[PBE barriers and bonds in kinetic Monte Carlo] Pd grown at 400 K and 0.5 ML/s on Pd(100) under a strain of +2%: common logarithm of the number of islands per square centimeter = 13.04, fraction of the seed layer still exposed at 1 ML = 12.2 %
[PBE barriers and bonds in kinetic Monte Carlo] Cu/Pd(100) (ε = −2%, T = 300 K, F = 0.02 ML/s): common logarithm of the number of islands per square centimeter = 13.09, fraction of the seed layer still exposed at 1 ML = 1.01 %